First-principles data

Crystal  Space group  Theory  Theoretical bandgap energy [eV]
Nb1 Pd1 Te2  No. 14  HSE06  0.00